The (001) face of AsCuSiZr (P4/nmm) was studied in learned potential, on a structure that it relaxed and DFT didn't, where its E_ads(H) from an ML potential on its own relaxed geometry without DFT relaxation equals -0.52 eV, its E_ads of CH3 (MLIP energy and geometry, no DFT relaxation) equals 0.16 eV and its machine-learning force field (MLFF) ΔE_ads(H) − ΔE_ads(CH3) after MLFF relaxation with no DFT refinement equals -0.68 eV.
The (110) face of MgRu2Sb (Fm-3m) was studied in learned potential, on a structure that it relaxed and DFT didn't, where its E_ads(H) from an ML potential on its own relaxed geometry without DFT relaxation equals -0.94 eV, its E_ads(N) from an ML potential on its own relaxed geometry without DFT relaxation equals -0.98 eV and its adsorption energy of H relative to that of N from a machine-learned potential, on a structure relaxed with that potential rather than DFT equals 0.04 eV.
The (011) surface of RhSb (Pnma) was studied in learned potential, on a structure that it relaxed and DFT didn't, where its E_ads(H) from an ML potential on its own relaxed geometry without DFT relaxation equals -0.02 eV, its E_ads(O) from an ML potential on its own relaxed geometry without DFT relaxation equals 1.68 eV and its adsorption energy of H relative to that of O from a machine-learned potential, on a structure relaxed with that potential rather than DFT equals -1.70 eV.
Within learned potential, on a structure that it relaxed and DFT didn't, the (001) surface of MgPtAl (P4/nmm) is found to have an E_ads(H) from an ML potential on its own relaxed geometry without DFT relaxation of -0.21 eV, an E_ads of CH3 (MLIP energy and geometry, no DFT relaxation) of 1.01 eV and a machine-learning force field (MLFF) ΔE_ads(H) − ΔE_ads(CH3) after MLFF relaxation with no DFT refinement of -1.22 eV.
The (151) face of As2CuLa (Fmm2) was studied in learned potential, on a structure that it relaxed and DFT didn't, where its E_ads(H) from an ML potential on its own relaxed geometry without DFT relaxation equals -0.19 eV, its E_ads of CH3 (MLIP energy and geometry, no DFT relaxation) equals 0.38 eV and its machine-learning force field (MLFF) ΔE_ads(H) − ΔE_ads(CH3) after MLFF relaxation with no DFT refinement equals -0.57 eV.
The (010) face of Mg2NdNi (Cmcm) was studied in learned potential, on a structure that it relaxed and DFT didn't, where its E_ads(H) from an ML potential on its own relaxed geometry without DFT relaxation equals -0.67 eV, its E_ads(N) from an ML potential on its own relaxed geometry without DFT relaxation equals -1.78 eV and its adsorption energy of H relative to that of N from a machine-learned potential, on a structure relaxed with that potential rather than DFT equals 1.11 eV.
Within learned potential, on a structure that it relaxed and DFT didn't, the (101) face of AlIrLa (Pnma) is found to have an E_ads(H) from an ML potential on its own relaxed geometry without DFT relaxation of -0.71 eV, an E_ads of CH3 (MLIP energy and geometry, no DFT relaxation) of 0.10 eV and a machine-learning force field (MLFF) ΔE_ads(H) − ΔE_ads(CH3) after MLFF relaxation with no DFT refinement of -0.81 eV.
Within learned potential, on a structure that it relaxed and DFT didn't, the (101) face of AlRhTm (Pnma) is found to have an E_ads(H) from an ML potential on its own relaxed geometry without DFT relaxation of -0.55 eV, an E_ads of CH3 (MLIP energy and geometry, no DFT relaxation) of 0.30 eV and a machine-learning force field (MLFF) ΔE_ads(H) − ΔE_ads(CH3) after MLFF relaxation with no DFT refinement of -0.85 eV.
The (101) surface of LaCu (Pnma) was studied in learned potential, on a structure that it relaxed and DFT didn't, where its E_ads(H) from an ML potential on its own relaxed geometry without DFT relaxation equals -0.69 eV, its E_ads(N) from an ML potential on its own relaxed geometry without DFT relaxation equals -2.21 eV and its E_ads(O) from an ML potential on its own relaxed geometry without DFT relaxation equals -2.76 eV.
The (11-21) face of Ag2In3PdY3 (P-62m) was studied in learned potential, on a structure that it relaxed and DFT didn't, where its E_ads(H) from an ML potential on its own relaxed geometry without DFT relaxation equals -0.66 eV, its E_ads(N) from an ML potential on its own relaxed geometry without DFT relaxation equals -1.11 eV and its adsorption energy of H relative to that of N from a machine-learned potential, on a structure relaxed with that potential rather than DFT equals 0.45 eV.
Within learned potential, on a structure that it relaxed and DFT didn't, the (001) surface of YMn2Si2 (I4/mmm) is found to have an E_ads(H) from an ML potential on its own relaxed geometry without DFT relaxation of -0.43 eV, an E_ads(O) from an ML potential on its own relaxed geometry without DFT relaxation of -1.89 eV and an adsorption energy of H relative to that of O from a machine-learned potential, on a structure relaxed with that potential rather than DFT of 1.47 eV.
The (010) face of NdRhSn2 (Cmcm) was studied in learned potential, on a structure that it relaxed and DFT didn't, where its E_ads(H) from an ML potential on its own relaxed geometry without DFT relaxation equals -0.09 eV, its E_ads of CH3 (MLIP energy and geometry, no DFT relaxation) equals 0.71 eV and its machine-learning force field (MLFF) ΔE_ads(H) − ΔE_ads(CH3) after MLFF relaxation with no DFT refinement equals -0.80 eV.